First-principles data

TiOBr (titanium(III) oxybromide) (No. 59) by LDA → density of electronic states g(E) within roughly 0.4 eV on either side of the Fermi level 0.548 states/eV per atom
RbGaP (No. 12) by N12-SX → calculated energy band gap 1.07 eV
Hf2VC3(110) slab (No. 139), 9.0 Å film by SCAN+rVV10 → density of electronic states g(E) within roughly 0.2 eV on either side of the Fermi level 0.282 states/eV per atom
CsMg2Zn2As3 (No. 115), Sr_Cs, 1 in 4 by PBEsol+D3(BJ) (remark: doubtful: it includes the strain energy of another functional's geometry) → energy of substitution 0.10 eV
ScZr2PdCu2Al3 (Amm2), Au substituting for Pd, 1 in 4 by PBEsol → energy of substitution 0.46 eV
GeSbTe (No. 52), nanosheet, 1 layer by HSE06+D3(BJ) → calculated energy band gap 1.90 eV
Zr2NiZn3(10-10) slab (No. 194), 8.8 Å film by r2SCAN → electron work function 3.61 eV
Ti2W2Ru6CoNi5 (I-42m) by r2SCAN → mean atomic volume 12.8 A^3/atom
Mg9In2Sn (No. 123) by HSE03 → density of electronic states g(E) within roughly 0.4 eV on either side of the Fermi level 0.349 states/eV per atom
Au2Ag (Pnma), (100) surface, 8.7 Å film by r2SCAN (remark: doubtful) → density of electronic states g(E) within roughly 0.2 eV on either side of the Fermi level 0.268 states/eV per atom
Zr3Ti5N8 (R-3m) by r2SCAN → density of electronic states g(E) within roughly 0.4 eV on either side of the Fermi level 0.387 states/eV per atom
ordered CdSn0.5Si0.5P2 (No. 82) by HSE06 → calculated energy band gap 1.97 eV
Sr3Ca3As4P2 (No. 189), As_P^0, 36-atom cell by HSE06 → calculated width of the largest electronic gap close to EF 0.739 eV, calculated electronic gap between occupied and empty levels 0.739 eV
CaAuAgIn (No. 216), Ag_In^0, 32-atom cell, from the pure elements by r2SCAN+SOC (remark: doubtful: it includes the strain energy of another functional's geometry) → ΔEf 0.56 eV
Li2TeI6 (R-3) by LDA → hole eff. mass (directional harmonic avg.) 0.931 mₑ
La2Pd2Pb (P4/mbm), Sn substituting for Pb, 1 in 6 by GAM (remark: doubtful: it includes the strain energy of another functional's geometry) → energy of substitution -0.53 eV